1. VSb3S8 (space group R-3m): vdW-DF2 DOS within ~0.4 eV of E_F 0.433 states/eV per atom, DOS spin polarization near E_F 5.51 %, highest spin magnetic moment among all atomic sites 0.597 Bohr magnetons
2. As2Sc3Se (space group P63/mmc), +3% [0001] uniaxial strain: mBEEF DOS within ~0.4 eV of E_F 0.342 states/eV per atom
3. Ta-Mn-Cd compound Ta3Mn8Cd (space group P3m1): HSE06 DOS within ~0.4 eV of E_F 0.462 states/eV per atom, DOS spin polarization near E_F -13.17 %, highest spin magnetic moment among all atomic sites 3.393 Bohr magnetons
4. S7SeSn3V (space group P3m1): optB88-vdW DOS within ~0.4 eV of E_F 0.321 states/eV per atom, DOS spin polarization near E_F 69.88 %, highest spin magnetic moment among all atomic sites 1.326 Bohr magnetons
5. Nb3SSe7Ti (space group P3m1): rev-vdW-DF2 DOS within ~0.4 eV of E_F 0.512 states/eV per atom
6. CNNbW (space group P4/mmm), cell parameters taken from CrNbCN: r2SCAN DOS within ~0.4 eV of E_F 0.458 states/eV per atom
7. osmium aluminum oxide OsAlO4 (space group P21/c): PBEsol DOS within ~0.4 eV of E_F 0.530 states/eV per atom, DOS spin polarization near E_F -17.48 %, highest spin magnetic moment among all atomic sites 0.462 Bohr magnetons
8. C8Nb3Si5 (space group P3m1), pressurized to 6 GPa: HSE06 DOS within ~0.4 eV of E_F 0.246 states/eV per atom
9. SnTaPt2Se8 (space group P2/m): LDA DOS within ~0.4 eV of E_F 0.289 states/eV per atom
10. C2Cr3N4W3 (space group P3m1), cell parameters taken from Nb3Cr3C2N4: PBEsol DOS within ~0.4 eV of E_F 0.666 states/eV per atom, DOS spin polarization near E_F 21.41 %, highest spin magnetic moment among all atomic sites 2.441 Bohr magnetons
11. TaSTe (space group F-43m): r2SCAN DOS within ~0.4 eV of E_F 0.718 states/eV per atom
12. cabriite (CuPd2Sn): TPSS DOS within ~0.4 eV of E_F 0.458 states/eV per atom
13. ThCr2Si2-type Co2NpSi2: PBEsol DOS within ~0.4 eV of E_F 1.636 states/eV per atom, highest spin magnetic moment among all atomic sites 3.281 Bohr magnetons
14. Ce2PdIn8 (space group P4/mmm), +3% uniaxial strain along [100]: r2SCAN DOS within ~0.4 eV of E_F 0.636 states/eV per atom, DOS spin polarization near E_F 33.87 %, highest spin magnetic moment among all atomic sites 0.913 Bohr magnetons
15. Sc-Ir-Zn compound Sc3IrZn2 (space group I4/mmm), I4/mmm-type order, 67% pairs of dissimilar atoms: LDA DOS within ~0.4 eV of E_F 0.614 states/eV per atom
16. ordered VS0.5Se1.5 (space group Pmn21), (001) biaxial strain, ε = +3%: rev-vdW-DF2 (remark: doubtful: the average over energy may be far from the value at the Fermi level itself, and can even change the other way) DOS within ~0.4 eV of E_F 0.699 states/eV per atom
17. BaLuP2O8 (space group P-3m1), at 8 GPa: PBEsol DOS within ~0.4 eV of E_F 0.711 states/eV per atom
18. Re-Pt-Cu compound Re3Pt12Cu (space group P4/mmm): HSE06 DOS within ~0.4 eV of E_F 0.843 states/eV per atom
19. Pu-In compound PuIn3 (space group Pm-3m): LDA DOS within ~0.4 eV of E_F 1.612 states/eV per atom, highest spin magnetic moment among all atomic sites 5.282 Bohr magnetons
20. Nb-Pt-Ag-Pd compound NbPtAg3Pd (space group C2/m): HSE06 DOS within ~0.4 eV of E_F 0.525 states/eV per atom
21. Al2Au3GaHf3Zn3 (space group P-1): BEEF-vdW DOS within ~0.4 eV of E_F 0.468 states/eV per atom
22. C8Si5Ta3 (space group P3m1): r2SCAN DOS within ~0.4 eV of E_F 0.266 states/eV per atom
23. Al6As3In2N5 (space group P3m1): LDA DOS within ~0.4 eV of E_F 0.156 states/eV per atom
24. ordered VPtSe3.5Te0.5 (space group P3m1), NSP calculation: r2SCAN+D3(BJ) DOS within ~0.4 eV of E_F 0.502 states/eV per atom, energy difference E − E_FM (reference initialized as FM) 323.8 meV per V atom